Calculated properties

According to r2SCAN+rVV10//rev-vdW-DF2, COH* → CO* + H* on the Al-terminated NiAl(100) surface (remark: not checked against measurements) has a reaction energy with each species adsorbed separately of -1.49 eV. According to DFT (r2SCAN), Zn on In's site in bixbyite In2O3 (Ia-3) (on the In site with 6 O neighbours at a mean 2.19 Å, net spin 2 μB at charge +1 and 1 μB at charge 0) (remark: the same atoms are lower as another defect; from an extrapolated curve; such barriers missed their lab check, and real ones can be far lower) has a classical electron-capture energy barrier from the crossing of the configuration-coordinate curves, initial charge +1 of 0.95 eV and an E_b (Marcus), electron capture, q = +1 of 1.29 eV. At the DFT (r2SCAN) level, an O atom (bonded to 4 In at 2.19 to 2.27 Å) in amorphous In-Zn mixed oxide with a molar In-to-Zn ratio of 2:1 (undefected host, quenched structure no. 8) (remark: such values missed their lab check; a learned potential made the glass) shows an electric quadrupole coupling constant C_Q of the O-17 nucleus of 2.71 MHz and an EFG asymmetry parameter η of 0.39. According to r2SCAN on HSE06 geometries, a defect pair of sulfur incorporated on the oxygen sublattice and carbon incorporated on the oxygen sublattice (S_O–C_O) in β-Ga2O3 (C2/m) (charge +1, spin 1/2, on the O site with 3 Ga at a mean 1.91 Å and the O site with 3 Ga at a mean 1.91 Å, about C1 symmetry, nucleus: Ga with 5 O at 1.92 to 2.02 Å, 2.64 Å from the atom with the most spin) (remark: this charge is never the stable one; the isotropic part lacks core polarization; in a test radical the isotropic part was over 25% off the all-electron value) has a Fermi contact term for ⁶⁹Ga of 37.8 MHz and a Ga-69 dipolar hyperfine constant A_dip (A∥ = A_iso + 2A_dip) of 7.19 MHz.